ScIrRh2 (P4/mmm) was studied in HSE06 hybrid DFT, where its density of electronic states g(E) within roughly 0.2 eV on either side of the Fermi level equals 0.657 states/eV per atom and its average electron speed at the Fermi level equals 5.175 10⁵ m/s.
Within DFT-LDA, AlMo (Pmma, no. 51) is found to have a density of electronic states g(E) within roughly 0.2 eV on either side of the Fermi level of 0.545 states/eV per atom and an average electron speed at the Fermi level of 5.328 10⁵ m/s.
Within DFT (PBEsol), In$_4$PSb$_3$ (R3m, no. 160) ([0001] axis strained uniaxially by -2.25%) is found to have a density of electronic states g(E) within roughly 0.2 eV on either side of the Fermi level of 0.059 states/eV per atom, an E$_{strained}$ − E$_{unstrained}$ of 3.822 meV per atom and a uniaxial tensile stress (negative in compression) of -1.649 GPa.
Within HSE06 hybrid DFT, CuK$_2$ (P6/mmm, no. 191) is found to have a density of electronic states g(E) within roughly 0.2 eV on either side of the Fermi level of 0.350 states/eV per atom, an average electron speed at the Fermi level of 7.714 10⁵ m/s, a C11 of 7.86 GPa, a C12 of 14.25 GPa, a C13 of 0.36 GPa and a C33 of 19.76 GPa.
Within optB88-vdW, Bi$_2$Sc$_2$Cs$_2$S (I4/mmm, no. 139) is found to have a density of electronic states g(E) within roughly 0.2 eV on either side of the Fermi level of 0.301 states/eV per atom.
Within SCAN+rVV10, Mo$_2$VHfN$_2$ (Amm2, no. 38) is found to have a density of electronic states g(E) within roughly 0.2 eV on either side of the Fermi level of 0.652 states/eV per atom.
AuScHg (P$\bar{6}$2m, no. 189) was studied in DFT-LDA, where its density of electronic states g(E) within roughly 0.2 eV on either side of the Fermi level equals 0.718 states/eV per atom.
Ge$_3$Si$_3$C$_4$ (Imm2, no. 44) (sheared by +1.5% between the [010] and [100] axes) was studied in r2SCAN meta-GGA, where its density of electronic states g(E) within roughly 0.2 eV on either side of the Fermi level equals 0.115 states/eV per atom, its E$_{strained}$ − E$_{unstrained}$ equals 0.756 meV per atom and its stress in shear equals 1.261 GPa.
TiZnH$_6$ (R$\bar{3}$m, no. 166) was studied in r2SCAN meta-GGA, where its density of electronic states g(E) within roughly 0.2 eV on either side of the Fermi level equals 0.288 states/eV per atom.
Within DFT (PBEsol), GaW$_2$Ta (Ama2, no. 40) (fixed TaW$_2$Sn cell) is found to have a density of electronic states g(E) within roughly 0.2 eV on either side of the Fermi level of 0.455 states/eV per atom.
PbCu$_6$ (R$\bar{3}$m, no. 166) was studied in DFT (PBEsol), where its density of electronic states g(E) within roughly 0.2 eV on either side of the Fermi level equals 0.297 states/eV per atom.
WNb$_4$ (I4/m, no. 87) was studied in GAM, where its density of electronic states g(E) within roughly 0.2 eV on either side of the Fermi level equals 1.216 states/eV per atom.
Pd$_4$Mo (I4/m, no. 87) (ε$_{biax}$ = +3% in the (001) plane, all other strains zero) was studied in DFT (PBEsol), where its density of electronic states g(E) within roughly 0.2 eV on either side of the Fermi level equals 0.852 states/eV per atom, its E$_{strained}$ − E$_{unstrained}$ equals 36.41 meV per atom and its mean in-plane stress σ$_∥$ (positive = tensile) equals 12.42 GPa.
Within HSE06 hybrid DFT, AsAlNSb (P3m1, no. 156) (fixed InAlNSb cell) is found to have a density of electronic states g(E) within roughly 0.2 eV on either side of the Fermi level of 0.240 states/eV per atom.
Ti2Ru7 (Fmmm) (+0.5% uniaxial strain along [001]) was studied in HSE06 hybrid DFT, where its density of electronic states g(E) within roughly 0.2 eV on either side of the Fermi level equals 0.848 states/eV per atom, its E$_{strained}$ − E$_{unstrained}$ equals 0.221 meV per atom and its uniaxial tensile stress (negative in compression) equals 1.090 GPa.
Within DFT (PBEsol), PbS$_2$ (P4/nmm, no. 129) (fixed NpS$_2$ cell) is found to have a density of electronic states g(E) within roughly 0.2 eV on either side of the Fermi level of 0.543 states/eV per atom.
Within r2SCAN meta-GGA, SnNiAu (P$\bar{6}$2m, no. 189) (+0.8% (11$\bar{2}$0) biaxial strain) is found to have a density of electronic states g(E) within roughly 0.2 eV on either side of the Fermi level of 0.559 states/eV per atom, an E$_{strained}$ − E$_{unstrained}$ of 0.091 meV per atom and a mean in-plane stress σ$_∥$ (positive = tensile) of 0.130 GPa.
Within vdW-DF-cx, NiFe$_2$Mn (P4/mmm, no. 123) (+0.8% (001) biaxial strain) (remark: doubtful) is found to have a density of electronic states g(E) within roughly 0.2 eV on either side of the Fermi level of 1.097 states/eV per atom, an average electron speed at the Fermi level of 3.009 10⁵ m/s, a spin polarization P close to the Fermi level of 9.75 % and a maximum site-projected spin moment of 1.826 μ_B.
Within r2SCAN meta-GGA, Ag$_3$Hf (P4/nmm, no. 129) (fixed TiAg$_3$ cell) is found to have a density of electronic states g(E) within roughly 0.2 eV on either side of the Fermi level of 0.367 states/eV per atom.
Within SCAN+rVV10, tetragonal MoB is found to have a density of electronic states g(E) within roughly 0.2 eV on either side of the Fermi level of 0.305 states/eV per atom.
PbGe$_3$ (P$\bar{4}$m2, no. 115) (ε$_{biax}$ = +1% in the (110) plane, all other strains zero) was studied in DFT (PBEsol), where its density of electronic states g(E) within roughly 0.2 eV on either side of the Fermi level equals 0.131 states/eV per atom, its E$_{strained}$ − E$_{unstrained}$ equals 1.945 meV per atom and its mean in-plane stress σ$_∥$ (positive = tensile) equals 1.121 GPa.
Cu$_3$Mg$_2$Ba (P4/mmm, no. 123) was studied in MVS, where its density of electronic states g(E) within roughly 0.2 eV on either side of the Fermi level equals 0.495 states/eV per atom.
Within HISS, NbIr2 (Cmcm) is found to have a density of electronic states g(E) within roughly 0.2 eV on either side of the Fermi level of 0.603 states/eV per atom.
MoB$_3$ (R$\bar{3}$m, no. 166) was studied in rSCAN, where its density of electronic states g(E) within roughly 0.2 eV on either side of the Fermi level equals 0.114 states/eV per atom.
Within DFT (PBEsol), Ni3In (P63/mmc) (-2.4% uniaxial strain along [0001]) is found to have a density of electronic states g(E) within roughly 0.2 eV on either side of the Fermi level of 1.072 states/eV per atom, a spin polarization P close to the Fermi level of -33.99 %, a maximum site-projected spin moment of 0.163 μ_B, an E$_{strained}$ − E$_{unstrained}$ of 5.261 meV per atom and a uniaxial tensile stress (negative in compression) of -5.973 GPa.
YGe (P6$_3$/mmc, no. 194) (relaxed from the NiAs structure type) was studied in DFT-LDA, where its density of electronic states g(E) within roughly 0.2 eV on either side of the Fermi level equals 0.846 states/eV per atom, its average electron speed at the Fermi level equals 4.051 10⁵ m/s and its relative energy vs. the Cmcm polymorph equals 394.8 meV per atom.
Within TASK, In$_2$Au$_4$Ca (I4/mmm, no. 139) (-3% (100) biaxial strain) is found to have a density of electronic states g(E) within roughly 0.2 eV on either side of the Fermi level of 0.251 states/eV per atom.
NbTi$_5$HfSc (Amm2, no. 38) was studied in r2SCAN meta-GGA, where its density of electronic states g(E) within roughly 0.2 eV on either side of the Fermi level equals 0.987 states/eV per atom.
Within TASK, RhTlSe$_2$ (R$\bar{3}$m, no. 166) (fixed KRhSe$_2$ cell) is found to have a density of electronic states g(E) within roughly 0.2 eV on either side of the Fermi level of 0.203 states/eV per atom and an average electron speed at the Fermi level of 3.001 10⁵ m/s.
Within WC, fcc Hf is found to have a density of electronic states g(E) within roughly 0.2 eV on either side of the Fermi level of 1.486 states/eV per atom and an average electron speed at the Fermi level of 4.575 10⁵ m/s.
Within HSE06+D3(BJ), Zr$_2$S$_3$Se (Fmm2, no. 42) (under 8 GPa) is found to have a density of electronic states g(E) within roughly 0.2 eV on either side of the Fermi level of 0.177 states/eV per atom.
Within rVV10, GaNi$_3$ (I4/mmm, no. 139) is found to have a density of electronic states g(E) within roughly 0.2 eV on either side of the Fermi level of 1.286 states/eV per atom and an average electron speed at the Fermi level of 1.876 10⁵ m/s.